DFT results

Compound	Space group	Functional	VB1–VB2 splitting at the VBM [eV]
C	Fd-3m, No. 227	a calculation of effective masses (r2SCAN on HSE06's structure, without spin-orbit coupling)	0.00
Ga2MgN4Sn	I-42m, No. 121	a calculation of effective masses (r2SCAN on HSE06's structure, without spin-orbit coupling)	0.00
CdGaAlSe4	I-4	a calculation of effective masses (r2SCAN on HSE06's structure, without spin-orbit coupling)	0.00
Hg2Mg3Se5	I-4m2, No. 119	a calculation of effective masses (r2SCAN on HSE06's structure, without spin-orbit coupling)	0.00
AlS	R-3m, No. 166	a calculation of effective masses (r2SCAN on HSE06+D3's structure, without spin-orbit coupling)	1.87
I4KNbS	C2, No. 5	a calculation of effective masses (r2SCAN on HSE06's structure, without spin-orbit coupling)	0.27
BiScO4	P2/c	a calculation of effective masses (r2SCAN on HSE06's structure, without spin-orbit coupling)	0.22
I4KNbO	C2, No. 5	a calculation of effective masses (r2SCAN on HSE06's structure, without spin-orbit coupling)	0.34